Computed values

amorphous Se0.49S0.29As0.22 by r²SCAN+rVV10 (remark: a learned potential made the glass) => electronic dielectric constant 6.61, static dielectric constant 8.40
amorphous InWOx (In:W = 82:18) by r²SCAN+rVV10 (remark: a learned potential made the glass) => electronic dielectric constant 4.50, static dielectric constant 18.5
amorphous Al0.38K0.25Ca0.21Si0.16O1.23 by r²SCAN+rVV10 (remark: a learned potential made the glass) => electronic dielectric constant 2.53, static dielectric constant 8.34
amorphous B0.66Ba0.17Si0.17O1.5 by r²SCAN+rVV10 (remark: a learned potential made the glass) => electronic dielectric constant 2.47, static dielectric constant 6.50
amorphous Zr0.55Y0.45O1.78 by r²SCAN+rVV10 (remark: a learned potential made the glass) => electronic dielectric constant 4.31, static dielectric constant 19.3
amorphous Ti0.71Al0.29O1.86 by r²SCAN+rVV10 (remark: a learned potential made the glass) => electronic dielectric constant 4.75, static dielectric constant 22.1
amorphous Si59B41 oxide by r²SCAN+rVV10 (remark: a learned potential made the glass; the cells have voids) => electronic dielectric constant 2.14, static dielectric constant 3.62
amorphous hafnium lutetium oxynitride (Lu/(Hf+Lu) = 0.32, N/(N+O) = 0.5) by r²SCAN+rVV10 (remark: a learned potential made the glass) => electronic dielectric constant 5.68, static dielectric constant 21.2
amorphous Si57Zr22Mg21 oxynitride with 5% N by r²SCAN+rVV10 (remark: a learned potential made the glass) => electronic dielectric constant 2.97, static dielectric constant 8.74
amorphous Zr0.62Nb0.24Hf0.14O2.12 by r²SCAN+rVV10 (remark: a learned potential made the glass) => electronic dielectric constant 4.79, static dielectric constant 24.4
amorphous Al0.65Si0.35O1.68 by r²SCAN+rVV10 (remark: a learned potential made the glass) => electronic dielectric constant 2.60, static dielectric constant 6.86
amorphous Hf0.41Zr0.39Al0.2O1.9 by r²SCAN+rVV10 (remark: a learned potential made the glass) => electronic dielectric constant 4.26, static dielectric constant 20.1
amorphous Al0.55B0.45O1.5 by r²SCAN+rVV10 (remark: a learned potential made the glass) => electronic dielectric constant 2.58, static dielectric constant 6.83
amorphous Ta52Ba19La17Ge12 oxide by r²SCAN+rVV10 (remark: a learned potential made the glass) => electronic dielectric constant 3.86, static dielectric constant 18.6
amorphous silicon magnesium oxynitride (Mg/(Si+Mg) = 0.05, N/(N+O) = 0.16) by r²SCAN+rVV10 (remark: a learned potential made the glass; the cells have voids) => electronic dielectric constant 2.44, static dielectric constant 4.73
amorphous silicon calcium oxynitride (Ca/(Si+Ca) = 0.24, N/(N+O) = 0.52) by r²SCAN+rVV10 (remark: a learned potential made the glass) => electronic dielectric constant 3.34, static dielectric constant 9.88